Calculated properties

Calculations on SbAsS3 (P21/c) with r2SCAN meta-GGA (remark: the crystal is unstable) yield an energy release (−ΔE) on reactive uptake of O₂ of 3.83 eV per molecule.

Calculations on ZnK₂Sb₂Te₅ (Pnma, no. 62) with HSEsol yield an energy release (−ΔE) on reactive uptake of O₂ of 4.17 eV per molecule.

Calculations on VScGe (I4/mmm, no. 139) (species: O2) with r2SCAN meta-GGA yield an energy release (−ΔE) on reactive uptake of O₂ of 11.48 eV per molecule and an O₂ uptake by weight in the first reaction step of 1.8 %.

With r2SCAN+rVV10, we obtain for ordered W₀.₅Mo₀.₅S₂ (Pmm2, no. 25) (remark: the crystal is unstable) an energy release (−ΔE) on reactive uptake of O₂ of 4.48 eV per molecule.

Calculations on MgLi₂As₂ (P6₃mc, no. 186) with r2SCAN+rVV10 (remark: the crystal is unstable) yield an energy release (−ΔE) on reactive uptake of O₂ of 10.67 eV per molecule.

With r2SCAN meta-GGA, we obtain for LaNiO3 (R-3c) an energy release (−ΔE) on reactive uptake of O₂ of 0.00 eV per molecule and an O₂ uptake by weight in the first reaction step of 0.0 %.

Calculations on wurtzite-derived TiZnN₂ with r2SCAN meta-GGA yield an energy release (−ΔE) on reactive uptake of O₂ of 6.04 eV per molecule and an O₂ uptake by weight in the first reaction step of 34.0 %.

With r2SCAN meta-GGA, we obtain for GaZnCuS₃ (P2₁, no. 4) (remark: the crystal is unstable) an energy release (−ΔE) on reactive uptake of O₂ of 4.17 eV per molecule.